r²SCANh predicts that Mo replacing Nb in NbTaLi2O6 (P4mm, No. 99) (1/4 substitution) has a theoretical width of the largest electronic gap close to EF of 1.534 eV, a theoretical energy separation between the highest filled and lowest empty states of 1.435 eV, a M_tot per cell of 1 μB and a largest local spin magnetic moment μ_spin of 0.799 μB.
r²SCAN+D3(BJ) predicts that the (100) surface plane of Ca2AsH (P4/nmm, No. 129) (slab thickness = 8.7 Å) has a theoretical minimum direct energy gap of 1.820 eV.
HISS gives the (010) surface plane of Pd3Ge (Pnma, No. 62) (slab thickness = 7.8 Å) an electronic density of states near the Fermi level (within about 0.2 eV) of 0.305 states/eV per atom.
BLYP gives a neutral H interstitial in TiIrAl3 (Pm-3m) (30-atom cell) an electronic density of states near the Fermi level (within about 0.4 eV) of 0.754 states/eV per atom, a spin polarisation in the vicinity of the Fermi level of 38.18 %, a M_tot per cell of 5.76 μB and a largest local spin magnetic moment μ_spin of 0.795 μB.
DFT-LDA predicts that Al substituting for Ge in CoNiGe4 (Fmmm) (1 in 16) has an electronic density of states near the Fermi level (within about 0.4 eV) of 0.394 states/eV per atom.
MACE-MPA-0 (machine-learned potential) gives Sc3Y2SiTe5 (C2/m, No. 12) a B0 of 48 GPa.
BEEF-vdW predicts that a neutral Cu antisite on the In site (site 3 of 3) in In5CuPd6 (C2/m, No. 12) (periodic cell with 24 atoms) has an electronic density of states near the Fermi level (within about 0.4 eV) of 0.379 states/eV per atom.
r2SCAN meta-GGA predicts that the (100) surface plane of In4Co2Sc5 (Pbam, No. 55) (slab thickness = 3.7 Å) has an electron work function of 3.30 eV.
HSE12s predicts that a neutral Pd antisite on the Rh site in Pd3Rh (Pm-3m, No. 221) (periodic cell with 32 atoms) has an electronic density of states near the Fermi level (within about 0.4 eV) of 1.030 states/eV per atom.
r²SCAN+SOC gives the (110) surface of LaRhAl2 (Cmcm) (11.8 Å film) an electronic density of states near the Fermi level (within about 0.2 eV) of 0.701 states/eV per atom.
r²SCAN+SOC gives a neutral Sc-on-Al antisite in LaScAl2 (Fm-3m) (32-atom cell, from the pure elements) a ΔEf of 0.71 eV.
HSEsol predicts that Zr4N5 (C2/m, No. 12) has a theoretical band gap Eg of 0.00 eV.
HSE06 hybrid DFT gives a neutral Sn-on-Si antisite (site 1 of 3) in Sn3Si3CGe5 (Cm) (36-atom cell, from the pure elements) (remark: doubtful: it includes the strain energy of another functional's geometry) a ΔEf of 0.42 eV.
DFT-LDA predicts that the (11-20) surface plane of Sn2Pb3S2Se3 (R3m, No. 160) (slab thickness = 8.4 Å) (remark: doubtful: the cells may differ in a second way, such as a distortion that only some of them made, so their differences needn't come from the stated change) has an E_vac − E_VBM of 4.72 eV.
r²SCAN+D3(BJ)-ATM predicts that SrBaLi2Sb2 (P-3m1, No. 164) has a direction-averaged hole mass mh (harmonic mean) of 0.229 m₀.
DFT (PBEsol) gives Cu replacing Mg in AlMgNO (Pca2_1, No. 29) (1/8 substitution) a M_tot per cell of 1 μB and a largest local spin magnetic moment μ_spin of 0.474 μB.